DFT results

formula & system & theory & remark & C_Q (e²qQ/h) of ¹⁷O [MHz] \\
\hline
amorphous InGaZnO$_4$ cooled from the melt at 270 K/ps & O atom (bonded to 2 In and 1 Ga at 1.84 to 2.17 Å), defect-free, quenched sample 1 & r2SCAN with semicore states & such values missed their lab check; a learned potential made the glass & 6.18 \\